DFT results

Q: What does r²SCAN+rVV10 give for a surface Ga atom (bonded to 5 O; 4.4 Å below the adsorbate-free surface's top heavy atom) beside reacted GaCl3 (split into Cl2Ga (on O) and Cl (on Zn)) on amorphous InGaZnO4 with a surface OH density of 6.9 nm⁻² (adsorbed at an areal density of 0.86/nm²) (remark: one small patch, and a learned potential made the glass; the surface is metastable, as it has a lower form; other products may be lower)?
A: The length of the shortest gallium–oxygen bond is 1.86 Å and the largest bond length d(Ga–O) is 2.02 Å.